{"compound": "the reaction MoCl5(g) + 13/4 SiH3CH3(g) → MoSi2(s) + 5/4 SiCl4(g) + 13/4 H2(g) + 13/4 CH4(g)", "method": "CCSD(T) with measured sublimation enthalpies and rev-vdW-DF2's formation energy of the solid", "change in enthalpy on reaction, ΔH, at 298 K [eV]": -7.55}
{"compound": "the reaction CH2CN* → CHCN* + H* on Al-terminated RuAl(100)", "method": "rev-vdW-DF2", "remark": "this method missed its lab check", "energy barrier for the surface reaction from the adsorbed initial state [eV]": 1.50}
{"compound": "reaction NiCp(NO)* → Ni(Cp)* + NO* on Ni/Si-terminated NiSi(010) (axes b < a < c)", "method": "RPBE//rev-vdW-DF2", "energy barrier for the surface reaction from the adsorbed initial state [eV]": 0.30, "energy of the activated complex relative to the reactant in the gas phase [eV]": -1.03}
{"compound": "zincblende InAs", "space_group": "F4̄3m", "system": "indium-site titanium (Ti_In), charge +1, no free-carrier scattering, 1e20 defects/cm³", "method": "PBEsol (partly with r²SCAN force constants) + T-matrix and Boltzmann transport", "remark": "the same calculation in r2SCAN missed its lab check on dopants that give free carriers; the host's gap nearly or wholly closes in this functional", "lattice thermal conductivity at room temperature with defect scattering from the mass difference only [W/(m·K)]": 17.7}
{"compound": "gas-phase EI fragmentation pathway IrO₂Br + e⁻ → IrO₂ + Br⁺ + 2e⁻", "method": "ωB97M-V//ωB97X-D3(BJ)", "remark": "not checked against measurements", "thermochemical reaction threshold ΔE(0 K) [eV]": 14.50}
{"compound": "native oxide of tungsten, modeled as amorphous WO₃ with 4.1 OH per nm²", "system": "reaction C4H9S* → C4H8 + S* + H* at a full inhibitor layer of butanethiol (bound by BuSH + OH* → C4H9S* + H2O; 4.1 per nm²), 1.46 nm² cell", "method": "transition-state theory on r²SCAN+rVV10", "remark": "this method missed its lab check on layers' densities and losses; one patch of a glass that a learned potential made", "Arrhenius activation energy for the forward reaction (250 °C) [eV]": 1.66, "log10 of the forward-reaction A-factor (in 1/s) at 250 °C": 12.7, "log10 of the forward rate constant in s⁻¹ at 250 °C": -3.2, "log10 of the reverse rate constant in s⁻¹ at 250 °C": 4.3, "Arrhenius activation energy of the gaseous product's desorption step, 250 °C [eV]": 0.41, "log10(ν_des / s⁻¹) of the gaseous product at 250 °C": 16.8}
{"compound": "substitutional F at the O site in a-InGaZnO with In:Ga:Zn = 2:1:2", "system": "at an O site originally bonded to Ga at 1.78 Å, Ga at 1.91 Å, In at 2.15 Å", "method": "DD-PBE0", "remark": "a learned potential made the glass; not checked against measurements; one site in one model", "E_CBM - E(1+/1−) [eV]": -0.84}
{"compound": "a free-standing (010) film of 6 cation layers cut from monoclinic (P21/c) Hf0.5Zr0.5O2", "system": "Hf and Zr in alternate planes, at -3% biaxial strain, bare", "method": "r²SCAN+rVV10", "remark": "not checked against measurements", "average bond length in cation layer 1 from the surface with the higher vacuum level [Å]": 2.056, "average bond length in cation layer 2 from the surface with the higher vacuum level [Å]": 2.111, "average bond length in cation layer 3 from the surface with the higher vacuum level [Å]": 2.113, "average bond length in cation layer 4 from the surface with the higher vacuum level [Å]": 2.113, "average bond length in cation layer 5 from the surface with the higher vacuum level [Å]": 2.113, "average bond length in cation layer 6 from the surface with the higher vacuum level [Å]": 2.056}